Calculated properties

Task: estimate the DFT (LDA) result for beta1-Cu3Al (No. 225).
Answer: density of states within about 0.4 eV of the Fermi level 0.259 states/eV per atom

Q: What does DFT-HSE06 give for the Hf(Zr) defect in Sc2ZrS3 (No. 194) (1 of 6 replaced) (remark: doubtful: the cells may differ in a second way, such as a distortion that only some of them made, so their differences needn't come from the stated change)?
A: The density of states within about 0.4 eV of the Fermi level is 0.270 states/eV per atom.

Task: estimate the HISS result for the neutral V(Nb) defect in K2NbRuO6 (No. 225) (40-atom supercell) (remark: doubtful).
Answer: density of states within about 0.4 eV of the Fermi level 0.123 states/eV per atom

Q: What does TM give for the Nb(Ti) defect (site 2 of 2) in ordered Hf0.25Zr0.25Ti0.5N (No. 99) (1 of 8 replaced)?
A: The density of states within about 0.4 eV of the Fermi level is 0.388 states/eV per atom.

Task: estimate the HSE12s result for Ag substituting for Pt in Hf5Co2Pt (Fmmm) (1 in 4).
Answer: density of states within about 0.4 eV of the Fermi level 0.694 states/eV per atom

Task: estimate the DFT-r2SCAN result for the Pt(Pd) defect (13-fold site) in Pd3B (No. 62) (1 of 24 replaced).
Answer: density of states within about 0.4 eV of the Fermi level 0.354 states/eV per atom

Task: estimate the HSE03 result for the neutral In(Ag) defect in Ca2AgIn5 (No. 139) (32-atom supercell).
Answer: density of states within about 0.4 eV of the Fermi level 0.408 states/eV per atom

Q: What does optB88-vdW give for Sc4PSe2S (No. 10)?
A: The density of states within about 0.4 eV of the Fermi level is 0.478 states/eV per atom.

Task: estimate the DFT-r2SCAN result for HfPtSe3Te (No. 8).
Answer: density of states within about 0.4 eV of the Fermi level 0.173 states/eV per atom

Task: estimate the PBEsol+D3(BJ) result for the Zn(Ag) defect (site 6 of 8) in Ag8CuIn5 (No. 156) (12.5% Zn doping).
Answer: density of states within about 0.4 eV of the Fermi level 0.330 states/eV per atom

Task: estimate the r2SCAN+SOC result for the neutral V(Ta) defect in TaNbPd (No. 129) (24-atom supercell).
Answer: density of states within about 0.4 eV of the Fermi level 0.764 states/eV per atom

Task: estimate the vdW-DF-C09 result for TaNb2Ag6 (No. 166).
Answer: density of states within about 0.4 eV of the Fermi level 0.417 states/eV per atom

Task: estimate the r2SCAN+SOC result for La4MgIn3 (R-3m).
Answer: density of states within about 0.4 eV of the Fermi level 0.723 states/eV per atom

Task: estimate the DFT-r2SCAN result for the Ga(Sn) defect in Mo6SnSe8 Chevrel phase (1 of 4 replaced).
Answer: density of states within about 0.4 eV of the Fermi level 0.452 states/eV per atom

Task: estimate the DFT-r2SCAN result for Ti2Ni3Si4 (P-3m1).
Answer: density of states within about 0.4 eV of the Fermi level 0.381 states/eV per atom

Task: estimate the DFT-HSE06 result for Co2AlSi (No. 4).
Answer: density of states within about 0.4 eV of the Fermi level 0.194 states/eV per atom, spin polarisation near the Fermi level -30.07 % and largest spin moment on one atom 0.821 μB

Task: estimate the mBEEF result for V3P (No. 223).
Answer: density of states within about 0.4 eV of the Fermi level 0.751 states/eV per atom

Task: estimate the r2SCAN+rVV10 result for the Cd(Ta) defect (site 1 of 2) in 6R-TaSe2 (No. 160) (1 of 8 replaced) (remark: doubtful: the cells may differ in a second way, such as a distortion that only some of them made, so their differences needn't come from the stated change).
Answer: density of states within about 0.4 eV of the Fermi level 0.448 states/eV per atom

Task: estimate the DFT-PBEsol result for the neutral V(Zn) defect (next to 4 Sc and 4 Zn) in ScAgZn2 (No. 216) (32-atom supercell).
Answer: density of states within about 0.4 eV of the Fermi level 0.466 states/eV per atom

Task: estimate the DFT (LDA) result for the neutral H(i) defect in Ti2NbRuAl4 (No. 47) (32-atom supercell).
Answer: density of states within about 0.4 eV of the Fermi level 0.636 states/eV per atom

Q: What does DFT-PBEsol give for a neutral Nb vacancy in HfTi5Nb2N8 (I4/mmm) (32-atom cell)?
A: The density of states within about 0.4 eV of the Fermi level is 0.405 states/eV per atom.

Q: What does HISS give for HfNi2Si2 (No. 139)?
A: The density of states within about 0.4 eV of the Fermi level is 0.331 states/eV per atom.

Q: What does DFT (LDA) give for the neutral V(Nb) defect in Ti2NbSi2 (No. 127) (30-atom supercell)?
A: The density of states within about 0.4 eV of the Fermi level is 0.623 states/eV per atom.

Q: What does TM give for Fe3O4 (No. 141)?
A: The density of states within about 0.4 eV of the Fermi level is 0.692 states/eV per atom, the spin polarisation near the Fermi level is -46.97 % and the largest spin moment on one atom is 3.974 μB.
Measurements on Fe3O4 (Fd-3m) find an ordered moment of 3.7 μB (powder, for Fe, 298 K, B (octahedral) site, room temperature uncertain).

Task: estimate the BEEF-vdW result for the neutral V(Te) defect in Pd4Ag3Te (No. 139) (32-atom supercell).
Answer: density of states within about 0.4 eV of the Fermi level 0.374 states/eV per atom

Task: estimate the DFT-r2SCAN result for the neutral V(Co) defect in CoCN2 (No. 194) (32-atom supercell).
Answer: density of states within about 0.4 eV of the Fermi level 0.285 states/eV per atom

Q: What does DFT-r2SCAN give for the P(N) defect (next to 3 Ti and 3 Zr) in ordered Zr0.5Ti0.5VN2 (No. 166) (4.17% P doping) (remark: doubtful: the cells may differ in a second way, such as a distortion that only some of them made, so their differences needn't come from the stated change)?
A: The density of states within about 0.4 eV of the Fermi level is 0.544 states/eV per atom.

Q: What does r2SCAN+SOC give for Au4Cu2LiZn2 (No. 12)?
A: The density of states within about 0.4 eV of the Fermi level is 0.256 states/eV per atom and the energy of mixing from Au4Cu2Zn3 and Au4Cu2Li3 in the C2/m structure is -9.343 meV/atom.

Task: estimate the DFT-PBEsol result for Ru2Al3 (No. 139).
Answer: density of states within about 0.4 eV of the Fermi level 0.353 states/eV per atom

Q: What does AM05 give for HfCu2Al (No. 194)?
A: The density of states within about 0.4 eV of the Fermi level is 0.363 states/eV per atom.

Q: What does DFT-HSE06 give for the neutral Rh(Ta) defect (next to 6 Pt, 2 Rh and 4 Ta) in Ta6RhPt5 (No. 71) (36-atom supercell)?
A: The density of states within about 0.4 eV of the Fermi level is 0.450 states/eV per atom.

Task: estimate the DFT-PBEsol result for Fe2GaSi (No. 123).
Answer: density of states within about 0.4 eV of the Fermi level 0.842 states/eV per atom and largest spin moment on one atom 0.000 μB